Simulation summary

rhombohedral palladium platinum hydride PdPtH6 (No. 148); r2SCAN; mean atomic volume: 8.5 Å³/atom
trigonal S2 Se1 Sr3 (No. 164); TASK; m_e*: 0.42 m_e
cubic titanium ruthenium carbide TiRu3C (No. 221); MACE-MPA-0 (machine-learned potential); longitudinal wave velocity of the polycrystalline aggregate: 6.794 km/s; polycrystalline shear wave velocity: 3.379 km/s; Θ_D (elastic): 479.8 K
trigonal indium gallium phosphide In5GaP6 (No. 157); r2SCAN; ΔH_f: -0.39 eV atom⁻¹
trigonal Ga1 Ge2 Sc1 Se5 (No. 156); r2SCAN+rVV10; D_calc: 5.152 g/cc; nearest-neighbor distance averaged over all atoms: 2.585 Å; lattice parameter a: 3.765 Å; c-axis lattice parameter: 17.19 Å; average Ga-site bond length (6 nearest neighbors): 2.669 Å
Pt2Se3Te (P3m1), +2% uniaxial strain along [1-100]; optPBE-vdW; DOS near E_F (about ±0.2 eV): 0.316 states/eV per atom; strain energy: 2.822 meV per atom; uniaxial stress (+ tensile, − compressive): 2.018 GPa
K2Rb2SeTe (R3m); PBEsol; orientationally averaged electronic relative permittivity ε_r,∞: 3.477; direction-averaged n(0): 1.865; refractive index difference n_e − n_o: 0.000
rhombohedral Ba-Cu-Al compound Ba2CuAl2 (No. 166); HSE12; mean atomic volume: 34.1 Å³/atom